DFT results

| compound | space group | case | functional | remark | result |
|---|---|---|---|---|---|
| bare Ru(0001) | - | reaction Ru(EtCp)(dmpd) → C14H19Ru* + H* (by C-H scission; Ru(EtCp)(dmpd) = (2,4-dimethylpentadienyl)(ethylcyclopentadienyl)ruthenium) at a full inhibitor layer of bis(dimethylamino)dimethylsilane (bound by SiMe2(NMe2)2 → SiC6H17N2* + ½ H2; 1.9 per nm²), less one molecule per cell,, 1.57 nm² cell | r2SCAN+rVV10 | an unconfirmed saddle | reacting C-H distance at the transition state 1.40 Å; reacting H-Ru distance at the transition state 1.71 Å; reacting C-Ru distance at the transition state 2.33 Å |
| α-cristobalite SiO2(101) with 4.9 single silanols per nm² | - | reaction O-SiMe2(NMe2)* + iPrOH → O-SiMe2(OiPr)* + HNMe2 (co-reactant's ligand exchange; following O-H* + SiMe2(NMe2)2 → O-SiMe2(NMe2)* + HNMe2; the grafted Si is bonded to one O of the surface), 1.63 nm² cell | HSE06-D3(BJ)//r2SCAN+rVV10 | r2SCAN+rVV10 missed its lab check on barriers; a higher saddle may lie on the way | activation barrier (from the adsorbed state) 1.56 eV; transition-state energy (relative to the separated reactants) 0.61 eV; reverse barrier (from the adsorbed products) 1.40 eV |
| amorphous Si3N4 with surface densities of 4.3 NH2 and 4.3 NH per nm² | - | reaction N-H* + Ru(acac)3 → N-Ru(acac)2* + Hacac (Ru(acac)3 = tris(acetylacetonato)ruthenium) at a full inhibitor layer of acetic acid (bound by AcOH + NH2* → C2H3O2* + NH3; 4.3 per nm²), 1.16 nm² surface unit cell, gas-phase pressure of 10 Pa | transition-state theory on HSE06-D3(BJ)//r2SCAN+rVV10 | not checked against measurements; crowded by its periodic images; from a constrained structure, not a true saddle; its edge-sharing tetrahedra may be unusually reactive; one patch of a glass that a learned potential made; the final products' energy is unknown; the slab has a lower form; with estimated vibrations | log10 of the net rate per site in s⁻¹, ignoring competing reactions (150 °C) -43.3; log10 of the net rate per site in s⁻¹, ignoring competing reactions (250 °C) -35.7; log10 of the net rate per site in s⁻¹, ignoring competing reactions (350 °C) -30.6 |
| tetragonal HfO2:Ce (P42/nmc, Ce at 12.5% of cations) | - | on a (001) polar-phase template at 0% epitaxial strain, in its own energetically favored orientation, one Hf28Ce4O64 quasirandom configuration | r2SCAN+rVV10 | the tetragonal cell is distorted, and is tetragonal only on average | mean Bader charge of Ce 2.41 e; mean Bader charge of Hf 2.73 e; mean Bader charge of O -1.35 e |
| Mo3Al8 | C2/m, monoclinic | - | r2SCAN+rVV10//rev-vdW-DF2 | - | harmonic enthalpy of formation at 298 K -0.363 eV/atom |
| free-standing (100) slab of monoclinic (P21/c) HfO2 with 5 cation layers | - | clean surface | r2SCAN+rVV10 | the same calculation in HSE06 missed its lab check; the k-mesh can miss a band edge | ionisation energy (from the bulk band edge, face with the higher vacuum level) 7.94 eV; ionisation energy (from the bulk band edge, face with the lower vacuum level) 7.69 eV |
| amorphous InGaZnO4 with 6.9 OH groups/nm² | - | surface O atom (bonded to Zn and Ga, and to Al of the adsorbate; 0.6 Å below the adsorbate-free surface's top heavy atom) beside the adsorbed product of the step O-AlMe(OiPr)* + H2O → O-Al(OH)(OiPr)* + CH4 (earlier: AlMe2(OiPr) monomer binds at O-H and loses Me as CH4), surface coverage 0.86 nm⁻² | HSE06 ΔSCF on r2SCAN+rVV10 geometries | its lab check passed, but had no case like this; one small patch, and a learned potential made the glass; the surface is metastable, as it has a lower form; the product may have lower forms | core-level O 1s binding energy (from the vacuum level of the adsorbate-free surface, calibrated to one measured line) 535.10 eV; core-level O 1s binding-energy shift (relative to the substrate's own line) 0.56 eV |
| GaN (wurtzite), Zr content 6.25% of cation sites, compensating cation vacancies 2.08% of cation sites | - | zero stress, one Ga44Zr3N48 special quasirandom structure (SQS) | r2SCAN+rVV10 | the same calculation in HSE06 missed its lab check | calculated band gap (counting any defect levels) 1.37 eV |